B5C36N5 (P1), element: N; r²SCAN, with a core hole; site-averaged nitrogen 1s XPS binding energy calculated with a core hole 398.19 eV; maximum N 1s BE difference between sites 0.71 eV